PBE run on monoclinic Ge2Si5C [Pm, monoclinic], neutral vacant Si site (VSi) (site 3 of 5), 32-atom supercell finished: avg. 1NN radial relaxation around the defect (+ outward, − inward) = 0.250 Å, largest displacement of a host atom = 0.644 Å
r2SCAN run on In2GaNAs2 [P3m1], neutral N-on-As antisite (next to 4 In), 24-atom cell, from the pure elements (remark: doubtful: it includes the strain energy of another functional's geometry) finished: E_f = 1.16 eV
WC run on tetragonal Hf2CN [P4/mmm, tetragonal] finished: cell volume per atom = 11.9 Å³/atom
PBEsol run on ThCr2Si2-type BaPd2As2 [I4/mmm, tetragonal], substitutional Y on the Ba site (YBa), 1 of 5 replaced finished: lattice parameter along the a axis = 4.441 Å, c lattice constant = 10.22 Å, average nearest-neighbor distance at the 18-coordinate dopant site = 3.378 Å, change in average atomic volume = -2.596 %
r2SCAN+D3(BJ) run on monoclinic AgInBr4 [P21/c, monoclinic] finished: computed bandgap = 1.03 eV
PET-OMat-S (machine-learned potential) run on orthorhombic NbW3C4 [Imm2, orthorhombic] finished: compression modulus = 350 GPa
PBE run on tetragonal ordered Ge0.25Si0.75O2 [P-4, tetragonal], substitutional Sb on the Si site (SbSi) (site 2 of 2), 1 of 6 replaced (remark: doubtful: it includes the strain energy of another functional's geometry) finished: substitution energy = 6.40 eV
PBE run on rhombohedral ordered Ge1.5Sn1.5N4 [R-3m, rhombohedral] (remark: doubtful) finished: mh* (harmonic average over directions) = 1.164 m_0
WC run on B1 PbSe, (001) surface plane, 15.4-Å-thick slab finished: E_surf = 0.26 J m-2
PBE run on orthorhombic Ti2CoNiSi2 [Pmn21, orthorhombic], (100) surface plane, 7.3-Å-thick slab finished: E_surf = 2.57 J m-2
PET-MAD-S 1.6 (machine-learned potential) run on MgAl2 [Cmmm], neutral Al vacancy (site 2 of 3), 36-atom cell, Mg-rich finished: E_f = 0.62 eV
PBE run on orthorhombic VTi3Si4 [Pmmm, orthorhombic], substitutional Ta on the Ti site (Ta_Ti) (site 3 of 3), 1 of 12 replaced finished: electronic DOS in a window of about ±0.4 eV centered on the Fermi energy = 0.626 states/eV per atom